First-principles data

| Formula | Functional | Remark | Result |
|---|---|---|---|
| F on Te's site in free-standing monolayer GaTe | r2SCAN+rVV10 | not checked against measurements | E_f(q = 0), F2 gas and solid Te references -1.38 eV |
| Fe on Hf's site in free-standing monolayer 1T-HfSe2 | DFT-HSE06 | depends on the cell's size; a hybrid suits the metal reservoir poorly; a lower bound, as the guest's own compounds aren't counted; not checked against measurements | defect formation energy in the neutral charge state, Hf-rich limit, bulk bcc Fe as the Fe reservoir 4.29 eV; defect formation energy in the neutral charge state, Se-rich limit, bulk bcc Fe as the Fe reservoir -0.36 eV |
| isolated Zr adatom on an unsupported hBN monolayer | rev-vdW-DF2 | not checked against measurements | charge-neutral formation energy, hcp Zr reference 5.23 eV |
| Hf substitution at Mo paired with a neighbouring H adatom, free-standing 2D 2H-MoSe2 | DFT-HSE06 | the same atoms are lower as another defect; a lower bound, as the guest's own compounds aren't counted; not checked against measurements | Mo-rich formation energy of the neutral defect, with Hf and H chemical potentials set by hcp Hf and gaseous H2 -0.04 eV; Se-rich formation energy of the neutral defect, with Hf and H chemical potentials set by hcp Hf and gaseous H2 -2.35 eV |
| OH2-for-Se substitution in a suspended 2H-WSe2 monolayer | DFT-HSE06 | the same atoms are lower as another defect; a lower bound, as the guest's own compounds aren't counted; not checked against measurements | zero-charge formation energy under tungsten-rich conditions, with oxygen from O2 gas and hydrogen from H2 gas -0.55 eV; zero-charge formation energy under selenium-rich conditions, with oxygen from O2 gas and hydrogen from H2 gas 0.42 eV |
| NO on S's site in free-standing monolayer 1T-HfS2 | rev-vdW-DF2 | a lower bound, as the guest's own compounds aren't counted; not checked against measurements | zero-charge formation energy under hafnium-rich conditions, with nitrogen from N2 gas and oxygen from O2 gas -3.35 eV; zero-charge formation energy under sulfur-rich conditions, with nitrogen from N2 gas and oxygen from O2 gas -0.99 eV |
| isolated Cl adatom on a freestanding 2H-phase WS2 monolayer biaxially stretched by 4% | rev-vdW-DF2 | not checked against measurements | E_f(q = 0), Cl2 gas reference 0.44 eV |
| substitutional Se on the S sublattice next to an adjacent V_S in the same S sublayer of unsupported monolayer 2H-MoS2 | r2SCAN+rVV10 | a lower bound, as the guest's own compounds aren't counted; not checked against measurements | defect formation energy in the neutral charge state, Mo-rich limit, elemental solid Se reference 0.54 eV; defect formation energy in the neutral charge state, S-rich limit, elemental solid Se reference 3.32 eV |
| F replacing one S atom in isolated 1L puckered SnS | DFT-HSE06 | not checked against measurements | neutral-defect formation energy versus F2(g) and α-S -1.22 eV |
| free-standing single layer of 1T-SnS2 with one adsorbed silicon atom | rev-vdW-DF2 | depends on the cell's size; the same atoms are lower as another defect; not checked against measurements | formation energy when neutral (from diamond-structure Si) 1.12 eV |
| an adatom of Ni on the S face on free-standing monolayer MoSSe (Janus 2H) | DFT-HSE06 | a hybrid suits the metal reservoir poorly; not checked against measurements | neutral defect formation energy referenced to fcc Ni 1.42 eV |
| antimony atom replacing sulfur in a free-standing 1T-ZrS2 monolayer | r2SCAN+rVV10 | not checked against measurements | neutral-defect formation energy with μ_Sb from solid Sb and μ_S from α-S 3.38 eV |
| Ni_P in single-layer phosphorene without substrate | rev-vdW-DF2 | not checked against measurements | formation energy when neutral (from fcc Ni and black P) 1.01 eV; neutral-defect formation energy (μ_P from the host monolayer, other species from elemental references) 1.11 eV |
| O on Te's site beside O on Te's site in the same plane in free-standing monolayer 2H-MoTe2 | DFT-HSE06 | a lower bound, as the guest's own compounds aren't counted; not checked against measurements | formation energy in charge state 0, Mo-rich conditions, with O in equilibrium with O2 gas -3.65 eV; formation energy in charge state 0, Te-rich conditions, with O in equilibrium with O2 gas -2.65 eV |